Q: What does r²SCAN with semicore states give for an In atom (bonded to 6 O at 2.10 to 2.29 Å) in amorphous In-Ga-Zn oxide (In:Ga:Zn = 10:1:1) (defect-free, quenched sample 4) (remark: such values missed their lab check, which had only other elements; a learned potential made the glass)?
A: The ¹¹⁵In C_Q is -139 MHz.

Q: What does r2SCAN give for an In atom (bonded to 6 O at 2.06 to 2.33 Å) in amorphous phase of InGaZnO$_{4}$ (3 K/ps quench) (pristine structure from quench run 4) (remark: such values missed their lab check, which had only other elements; a learned potential made the glass; the sign means little, as η is near 1)?
A: The ¹¹⁵In C_Q is -226 MHz and the asymmetry η$_{Q}$ of the quadrupole coupling tensor is 0.95.

Task: estimate the r2SCAN result for an In atom (bonded to 6 O; 3.70 Å from the defect) at an O vacancy holding one H (charge -1; as H on metal; the missing O was bonded to 1 In and 2 Ga; nearest metals Zn at 1.7 Å, In at 1.8 Å, In at 2.3 Å, In at 2.4 Å and Ga at 3.5 Å) in amorphous In-Ga-Zn oxide (In:Ga:Zn = 4:1:1) (remark: such values missed their lab check, which had only other elements; a learned potential made the glass; metals trap two of the electrons, and in HSE06 such forms are almost never as stable as charge +1).
Answer: ¹¹⁵In C_Q -160 MHz and asymmetry η$_{Q}$ of the quadrupole coupling tensor 0.45

Q: What does r2SCAN give for an In atom (bonded to 5 O and 1 H; to 6 O without the defect; 2.24 Å from the defect) at an O vacancy holding two H (charge +2; as one H on metal and a hydroxyl; the missing O was bonded to 3 In and 1 Ga; nearest metals Ga at 1.8 Å, In at 2.3 Å, In at 2.3 Å, In at 2.3 Å and In at 3.5 Å) in amorphous indium gallium zinc oxide with an atomic ratio of In:Ga:Zn = 5:1:3 (remark: such values missed their lab check, which had only other elements; a learned potential made the glass; the sign means little, as η is near 1)?
A: The ¹¹⁵In C_Q is -211 MHz and the asymmetry η$_{Q}$ of the quadrupole coupling tensor is 0.91.

Q: What does r2SCAN give for an In atom (bonded to 6 O; 3.69 Å from the defect) at an O vacancy (charge 0; the missing O was bonded to 2 In, 1 Ga and 1 Zn; nearest metals Zn at 1.4 Å, In at 2.3 Å, In at 2.4 Å, Ga at 2.4 Å and Zn at 3.5 Å) in amorphous In-Ga-Zn oxide (In:Ga:Zn = 2:1:1) (remark: such values missed their lab check, which had only other elements; a learned potential made the glass; it may ionize in a larger cell)?
A: The ¹¹⁵In C_Q is 205 MHz and the asymmetry η$_{Q}$ of the quadrupole coupling tensor is 0.29.

Q: What does HSE06 on r²SCAN geometries give for an In atom (bonded to 5 O at 2.01 to 2.26 Å) in amorphous In$_{2}$O$_{3}$ (pristine structure from quench run 3) (remark: such values missed their lab check, which had only other elements; a learned potential made the glass)?
A: The ¹¹⁵In C_Q is -254 MHz.

Q: What does r2SCAN give for an In atom (bonded to 5 O; 3.53 Å from the defect) at an O vacancy holding one H (charge -1; as H on metal; the missing O was bonded to 2 In, 1 Ga and 1 Zn; nearest metals Ga at 1.9 Å, Zn at 1.9 Å, In at 2.1 Å, In at 2.3 Å and In at 3.7 Å) in amorphous In-Ga-Zn oxide (In:Ga:Zn = 3:1:2) (remark: such values missed their lab check, which had only other elements; a learned potential made the glass; metals trap two of the electrons, and in HSE06 such forms are almost never as stable as charge +1)?
A: The ¹¹⁵In C_Q is -267 MHz and the asymmetry η$_{Q}$ of the quadrupole coupling tensor is 0.77.